Computed values

compound & symmetry & functional & remark & energy relative to the composition-weighted average of BaBi2O6 and BaBi2S6 in their P-31m forms [meV atom⁻¹] \\
\hline
Bi2BaS3O3 & Cm, monoclinic & r2SCAN+D3(BJ) & doubtful: it includes the strain energy of another functional's geometry & -21.65 \\